Calculated properties

Calculations on SnGe$_{3}$Se$_{3}$Te in Pm, No. 6 with rev-vdW-DF2 yield a unit cell dimension a of 4.456 Å, a lattice constant b of 4.042 Å, a lattice parameter c of 11.43 Å and a β angle of the conventional unit cell of 90.77 deg.

With LDA, we obtain for Al$_{3}$PAs$_{2}$ (100) in I-4m2, No. 119 (slab thickness = 7.9 Å) an E$_{surf}$ of 0.95 J m⁻².

Calculations on a neutral As-on-Ta antisite (next to 2 As and 4 P) in Ta2AsP in Imm2 (36-atom cell) with PBEsol yield a density of electronic states g(E) within roughly 0.4 eV on either side of the Fermi level of 0.294 states/eV per atom.

Calculations on In$_{2}$AlP$_{3}$ (010) in Imm2, No. 44 (slab thickness = 12.2 Å) with PBE+D3(BJ) yield a conduction band minimum below the vacuum level of 3.80 eV.